At the r2SCAN+rVV10 level, Bi$_2$Sn$_2$Te$_3$ (bismuth tin telluride) (R$\bar{3}$m) shows a cell volume per atom of 32.5 A^3/atom.